{"compound": "Zr3TiBi2As2", "space_group": "P3m1", "system": "on the lattice of Zr3TiBi2P2", "method": "r²SCAN-L", "density of states within about 0.2 eV of the Fermi level [states/eV per atom]": 0.302}
{"compound": "L12 ZrPt3", "space_group": "Pm-3m", "method": "revTPSS", "density of states within about 0.2 eV of the Fermi level [states/eV per atom]": 0.164, "mean Fermi velocity [10⁵ m/s]": 3.825}
{"compound": "tetragonal V2In", "space_group": "I4/mmm, tetragonal", "method": "HSE06 hybrid DFT", "density of states within about 0.2 eV of the Fermi level [states/eV per atom]": 0.430, "mean Fermi velocity [10⁵ m/s]": 5.557, "shear modulus (Hill average) [GPa]": 95.99, "Young's modulus (Hill average) [GPa]": 237.3, "elastic constant C11 [GPa]": 260.3, "elastic constant C12 [GPa]": 126.3}
{"compound": "orthorhombic Rh2Sn3Ge", "space_group": "Fmm2, orthorhombic", "method": "r2SCAN meta-GGA", "density of states within about 0.2 eV of the Fermi level [states/eV per atom]": 0.376}